Task: estimate the result of a mean-field microkinetic model on r²SCAN+rVV10//rev-vdW-DF2 (worse than guessing on published processes) for thermal ALD of Pt on Pt(111) from Pt(CH3)2(CO)2, then O2, then H2 (doses: 10 Pa for 2 s then 100 Pa for 10 s then 100 Pa for 10 s, with 5 s purges) (remark: this model missed its lab check; the model has no sink for the precursor's carbon, so any that stays limits growth; saturation is unsure, as dense layers rebuild the surface; self-limited growth).
Answer: net GPC (Pt, 100 °C) 6.9 atoms/nm², net GPC (Pt, 200 °C) 9.6 atoms/nm², net GPC (Pt, 300 °C) 7.0 atoms/nm² and net GPC (Pt, 400 °C) 5.4 atoms/nm²